First-principles data

LiMgB3 (space group R-3m, #166), spin-orbit: if heavy / r²SCAN / logarithmic average phonon frequency ω_log in r2SCAN, including any spin-orbit correction 59.7 meV / clean-limit λL (r2SCAN, SOC-corrected where applicable) 47 nm / r2SCAN superconducting coherence length in the clean limit, including any spin-orbit correction 47 nm / r2SCAN pairing gap variation over the Fermi surface, with spin-orbit correction if any 183 % / product λ⟨ω²⟩ of EPC constant and mean square phonon frequency in r2SCAN, with any SOC correction 2739 meV²